| formula | space group | case | theory | remark | result |
|---|---|---|---|---|---|
| monoclinic In$_2$Ga$_2$SSe$_3$ | Pm | ultrathin sheet, 1L nanosheet | HSEsol | - | computed minimum vertical band gap 2.515 eV |
| KIrS2 | R-3m | - | MACE-MPA-0 (machine-learned potential) | - | bulk modulus B 66 GPa |
| tetragonal strontium palladium silicide (SrPd$_2$Si$_2$) | I4/mmm | (100) face, 4.3 Å thick film | r2SCAN+SOC | doubtful: it includes the strain energy of another functional's geometry | γ$_{surf}$ 1.07 J/m^2 |
| rhombohedral Mn$_3$CrFe$_3$Co$_4$Si$_5$ | R3m | - | PBEsol+DMFT | - | computed energy gap 0.00 eV |
| hP12-WB$_2$ | P6$_3$/mmc | Au$_\text{W}$ defect, doped with 6.25% gold | HISS | - | density of states within about 0.4 eV of the Fermi energy 0.197 states/eV per atom |
| orthorhombic magnesium cobalt arsenide (MgCoAs) | Pnma | (010) face, 3.9 Å thick film | DFT (r2SCAN) | - | γ$_{surf}$ 1.14 J/m^2 |
| triclinic lanthanum aluminum iodide (La$_3$Al$_2$I$_2$) | P-1 | neutral Al$_\text{I}$ defect (next to 5 La), 28-atom cell, chemical potentials of the pure elements | hybrid DFT (HSE06) | doubtful: it includes the strain energy of another functional's geometry | formation enthalpy 3.84 eV |
| orthorhombic SrCaMgPAs | Cmc2$_1$ | neutral v$_\text{Ca}$ defect, 60-atom cell, chemical potentials of the pure elements | r2SCAN+rVV10 | - | formation enthalpy 4.68 eV |
| tetragonal MnAu$_9$Ag$_2$ intermetallic | P4/mmm | neutral Mn$_\text{Au}$ defect (site 3 of 4), cell size N$_{atoms}$ = 24 | DFT (PBEsol) | not the ground state | density of states within about 0.4 eV of the Fermi energy 0.347 states/eV per atom; spin polarisation near the Fermi level -16.33 %; net spin magnetic moment per cell 12.86 Bohr magnetons; maximum local spin moment 4.142 Bohr magnetons |
| orthorhombic Ag$_2$HgGeS$_2$Se$_2$(110) slab | Fmm2 | 14.4 Å thick film | r2SCAN+SOC | doubtful: it includes the strain energy of another functional's geometry | γ$_{surf}$ 0.44 J/m^2 |
| L21 CrCo$_2$Ga | - | Mo$_\text{Cr}$ defect, 1/8 substitution | DFT (PBEsol) | - | a-axis lattice constant 5.668 Å; mean dopant-site bond length (CN = 8) 2.460 Å; relative change in mean atomic volume 1.374 % |
| tetragonal Ti$_4$MnBi$_2$ intermetallic | I4/mcm | - | DFT (PBEsol) | - | volume 19.0 A^3/atom |
| orthorhombic tantalum iridium silicide (TaIrSi) | Pnma | Ti$_\text{Ta}$ defect, 1/8 substitution | hybrid DFT (HSE06) | doubtful: it includes the strain energy of another functional's geometry | ΔE$_{sub}$ -0.48 eV |
| trigonal AuCuSn$_2$ intermetallic | P-3m1 | neutral v$_\text{Sn}$ defect (next to 6 Au), 36-atom cell, chemical potentials of the pure elements | MACE-MPA-0 (machine-learned potential) | - | formation enthalpy 1.01 eV |
| tetragonal Ti$_5$Co$_4$Cu intermetallic | P4/mmm | - | DFT (LDA) | - | magnetic moment 0.06 μ_B/atom |
| rhombohedral scandium sulfide (Sc$_2$S$_3$) | R-3c | (10-10) face, 3.7 Å thick film | DFT (PBEsol) | - | VBM depth below vacuum 6.39 eV |